| Crystal | System | Method | Remark | Binding energy (positive if bound) relative to interstitial H 5.8 Å into the amorphous InGaZnO₄, Fermi level at the VBM of amorphous InGaZnO₄ [eV] | E_b(H) referenced to H interstitial 5.8 Å inside a-InGaZnO₄, bound > 0, E_F = midgap of a-InGaZnO₄ [eV] | Binding energy versus interstitial H 5.8 Å into amorphous InGaZnO₄, positive if bound, n-type limit with E_F at the a-InGaZnO₄ CBM [eV] |
|---|---|---|---|---|---|---|
| defect complex of C_O and H near the interface of amorphous HfO₂ on amorphous InGaZnO₄ | 1.0 angstroms inside the InGaZnO₄ (amorphous) from interface 2 | DFT-HSE06 | one site in one model; includes a wider rearrangement of the stack; the passivant doesn't stay bonded at the defect; an unsure charge correction; not checked against measurements | -0.76 | -0.76 | -0.15 |